Simulation summary

Compound  Symmetry  System  Method  Remark  Result
lead monoselenide (PbSe)  Cmcm, no. 63  interstitial thallium atom (Tl_{i})  a hydrogen-like model (on r²SCAN+rVV10's band mass)  a hydrogen-like estimate  depth of the defect donor level from the conduction band edge (HSE06 hybrid functional) 0.00 eV
Bi1 S3 Sb1  Pnma, no. 62  chlorine-on-sulfur substitution (Cl_{S})  the study of a defect in HSE06 (with r²SCAN+rVV10's lattice and size correction)  -  depth of the defect donor level from the conduction band edge (HSE06 hybrid functional) 0.24 eV; defect acceptor ionization energy EA − EV calculated with HSE06 1.53 eV; ionisation energy of the defect's deepest level with respect to the nearer band edge (HSE06) 0.24 eV
rocksaline MgMoN2  -  molybdenum interstitial (Mo_{i})  the study of a defect in HSE06 (with r²SCAN's lattice and size correction)  -  depth of the defect donor level from the conduction band edge (HSE06 hybrid functional) 0.43 eV; defect acceptor ionization energy EA − EV calculated with HSE06 1.03 eV; ionisation energy of the defect's deepest level with respect to the nearer band edge (HSE06) 0.43 eV
tungsten sulfide selenide (WSeS)  P-3m1, no. 164  interstitial silver atom (Ag_{i})  a hydrogen-like model (on r²SCAN+rVV10's band mass)  a hydrogen-like estimate  depth of the defect donor level from the conduction band edge (HSE06 hybrid functional) 0.07 eV; ionisation energy of the defect's deepest level with respect to the nearer band edge (HSE06) 0.07 eV
ceria (CeO2)  Fm-3m  F on O's site  the study of a defect in HSE06 (with r²SCAN's lattice and size correction)  -  depth of the defect donor level from the conduction band edge (HSE06 hybrid functional) 0.54 eV; ionisation energy of the defect's deepest level with respect to the nearer band edge (HSE06) 0.54 eV
CaFe2O4-type strontium indium oxide  -  yttrium-on-strontium substitution (Y_{Sr})  a hydrogen-like model (on r²SCAN's band mass)  a hydrogen-like estimate  depth of the defect donor level from the conduction band edge (HSE06 hybrid functional) 0.02 eV; ionisation energy of the defect's deepest level with respect to the nearer band edge (HSE06) 0.02 eV